Compound & Space group & Case & Theory & Remark & Energy of formation [eV/atom] & observed \\
\hline
VZnCd2Ga3 & C2/m & - & DFT (PBEsol) & - & -0.02 & - \\
NbS$_{2}$ & P$\bar{6}$m2 & - & r²SCAN+rVV10 & doubtful: it includes the strain energy of another functional's geometry & -1.28 & NbS2 (phase not stated): formation enthalpy = -356 kJ/mol (298.15 K) \\
CoAuAgSn$_{2}$ & P3m1 & - & SevenNet-0 (machine-learned potential) & doubtful: it relaxed to a cell whose proportions differ from the given one's by over 8% & 0.06 & - \\
WPd12Sn3 & P4/mmm & - & PET-OMat-S (machine-learned potential) & - & -0.39 & - \\
Hf$_{4}$Mn & I4/m & - & HSE06 hybrid DFT & doubtful: it includes the strain energy of another functional's geometry & 0.24 & - \\
Sr$_{2}$CaP$_{4}$ & Fdd2 & - & SCAN & doubtful: it includes the strain energy of another functional's geometry & -1.11 & - \\
Hf4SnS3Se7 & P3m1 & - & rVV10 & - & -1.18 & - \\
YTe2 & P4/nmm & - & WC & doubtful: it includes the strain energy of another functional's geometry & -1.21 & - \\
BaCa$_{3}$Mg$_{4}$Bi$_{8}$ & I4mm & - & SevenNet-0 (machine-learned potential) & - & -0.56 & - \\
Ti2Pt3Se10 & C2/m & sheet, 1 layer & rVV10 & - & -0.51 & - \\
AlGaS3 & Cc & - & vdW-DF2 & - & -1.04 & - \\
ZrTiZnGa & I$\bar{4}$m2 & - & r²SCAN+D3(BJ)-ATM & - & -0.42 & - \\
Zr$_{5}$TiC$_{6}$ & C2/m & - & DFT (PBEsol) & - & -0.89 & - \\
Hf$_{2}$TiC$_{2}$ & C2/m & - & PET-OMat-S (machine-learned potential) & - & -0.80 & - \\
Na$_{3}$BaSr$_{2}$AsSb$_{2}$ & Amm2 & - & WC & doubtful: it includes the strain energy of another functional's geometry & -0.94 & - \\
monoclinic WO$_{3}$ & P2$_{1}$/c & - & WC & doubtful: it includes the strain energy of another functional's geometry & -2.24 & formation enthalpy = -201.45 kcal/mol (298 K, yellow form) \\
Ag5Cu2 & I4/mmm & - & DFT (PBEsol) & - & 0.04 & - \\
NbMo$_{3}$Ir$_{6}$Co$_{6}$ & Imm2 & - & PET-OMat-S (machine-learned potential) & - & -0.25 & - \\
A15 V3Pt & Pm-3n & - & HSE06 hybrid DFT & doubtful: it includes the strain energy of another functional's geometry & -0.54 & - \\
Ti$_{2}$CrZn & P4/mmm & - & HSE06 hybrid DFT & doubtful: it includes the strain energy of another functional's geometry & 0.11 & - \\
Ti$_{3}$WCu$_{2}$ & P4/mmm & - & DFT-LDA & - & -0.06 & - \\
Zn6Se5Te & P31m & - & DFT (PBEsol) & - & -0.61 & - \\
PbTe & P6$_{3}$/mmc & - & PET-OMAD-S (machine-learned potential) & - & -0.34 & PbTe (cubic, Fm-3m): formation enthalpy = -70.8 kJ/mol, or -0.367 eV/atom \\
Cs2MnBr6 & Fm-3m & - & PET-OMat-S (machine-learned potential) & - & -1.36 & - \\